a-Al2O3 with an OH site density of 7.2 sites/nm², reaction Mo(cht)(CO)3 → Mo(cht)(CO)2* + CO (Mo(cht)(CO)3 = tricarbonyl(cycloheptatriene)molybdenum) at a full inhibitor layer of bis(dimethylamino)dimethylsilane (bound by SiMe2(NMe2)2 + H* → SiC4H12N* + C2H7N; 1.8 per nm²), 1.11 nm² cell, gas at 10 Pa by transition-state theory on ωB97M-V//r2SCAN+rVV10 (remark: not checked against measurements; from a constrained structure, not a true saddle; one patch of a glass that a learned potential made; the constraint may raise the top; the slab has a lower form; with estimated vibrations) → decadic logarithm of the rate coefficient in s⁻¹ for reaction out of the adsorbed state at 250 °C -8.1